Simulation summary

Calculations on an adlayer of EtCp on Rh(100) (1.82 nm² cell) with r2SCAN+rVV10//rev-vdW-DF2 (remark: not checked against measurements; a forced packing, past saturation) yield a mean formation energy per adsorbate (3.9 per nm², against CH4(g) and H2(g)) of 6.08 eV.

Calculations on an adlayer of CuCp on Al/Cu-terminated η2-CuAl(001) (axes b < c < a) (1.48 nm² cell) with r2SCAN+rVV10//rev-vdW-DF2 (remark: not checked against measurements) yield a mean formation energy per adsorbate (4.7 per nm², against Cu(s), CH4(g) and H2(g)) of 6.48 eV.

With rev-vdW-DF2, we obtain for an adlayer of atomic Zr on Al-terminated D023-ZrAl3(110) (1.47 nm² cell) (remark: not checked against measurements; lies above a mixture of thinner and denser layers in rev-vdW-DF2) a mean formation energy per adsorbate (2.7 per nm², against Zr(s)) of 0.39 eV, a mean formation energy per adsorbate (4.1 per nm², against Zr(s)) of 0.28 eV, a mean formation energy per adsorbate (5.4 per nm², against Zr(s)) of 0.25 eV, a mean formation energy per adsorbate (6.8 per nm², against Zr(s)) of 0.23 eV and a mean formation energy per adsorbate (8.2 per nm², against Zr(s)) of 0.15 eV.

With r2SCAN+rVV10//rev-vdW-DF2, we obtain for N(CH3)2* on Al/Ru-terminated RuAl(110) (1.01 nm² cell) (remark: not checked against measurements; at best metastable in rev-vdW-DF2; a forced packing, past saturation; the slab's lower magnetic state isn't used) a mean formation energy per adsorbate (7.9 per nm², against CH4(g), NH3(g) and H2(g)) of 3.56 eV.